compound	symmetry	case	method	surface energy [J/m2]
ZnSiBi2	I-42d	(211) surface	r²SCAN	0.51